First-principles data

crystal & case & functional & remark & result \\
\hline
bare W(110) & reaction AlMe2(OiPr) → AlMe(OiPr)* + Me* (AlMe2(OiPr) = isopropoxodimethylaluminium), 1.13 nm² cell & r²SCAN+rVV10 & an unconfirmed saddle & dTS(Al–C) of the bond cleaved in the reaction 2.18 Å; lower bound on the saddle-point imaginary frequency 48 cm-1 \\
Al(N(CH3)2)2 + TiF4 → Al(N(CH3)2)2F + TiF3 (all species adsorbed, γ-TiAl(110), Al termination) & - & RPBE//rev-vdW-DF2 & this method puts whole depositions too far uphill; may include the slab's own magnetism & reaction energy at infinite separation of the adsorbed species 0.37 eV \\
α-cristobalite SiO2(101) with 4.9 Q3 silanols (single Si-OH) per nm² & reaction O-Sn(NMe2)3* + H → O-Sn(NMe2)2* + HNMe2 (ligand's removal by a hydrogen atom; following O-H* + Sn(NMe2)4 → O-Sn(NMe2)3* + HNMe2; the grafted Sn is bonded to one O of the surface), 1.63 nm² slab cell & r²SCAN+rVV10 & not checked against measurements; the surface has already gained unpaired spins & binding energy before reaction (negative if bound) -1.09 eV \\
the reaction CH2NH2* → CH2NH* + H* on Ni-terminated δ-Ni2Si(100) (axes b < a < c) & - & rev-vdW-DF2 & not checked against measurements & reaction energy at infinite separation of the adsorbed species 0.15 eV \\
Y-substituted wurtzite Al0.75Sc0.25N (8.33% cation-site substitution) & (0001) film, -2% biaxial strain, one Al32Sc12Y4N48 SQS & LDA & not checked against measurements & stiffened longitudinal acoustic velocity along c 8.76 km s⁻¹ \\
bond scission of adsorbed CH3C(CH)CH2 that gives CH3C(CH)CH* and H* on molybdenum (321) & - & rev-vdW-DF2 & not checked against measurements & reaction energy at infinite separation of the adsorbed species -0.71 eV \\
SiH2Cl adsorbed on the Rh(211) surface & - & RPBE//rev-vdW-DF2 & the same calculation in rev-vdW-DF2 missed its lab check; a bond is so stretched that an adsorbate may be little more than its pieces; some starts fell apart, so it may be short-lived & ΔEf (vs. SiH4(g), HCl(g), H2(g)) -2.26 eV \\
adsorbed C6H6 layer on Mo–N-terminated β-phase Mo2N(001) & simulation cell of 1.62 nm² in the surface plane & rev-vdW-DF2 & not checked against measurements & average adsorption energy per adsorbate at a coverage of 0.6 nm⁻² (negative if bound) -2.56 eV; average adsorption energy per adsorbate at a coverage of 1.2 nm⁻² (negative if bound) -2.58 eV; average adsorption energy per adsorbate at a coverage of 1.9 nm⁻² (negative if bound) -2.58 eV; average adsorption energy per adsorbate at a coverage of 2.5 nm⁻² (negative if bound) -2.18 eV \\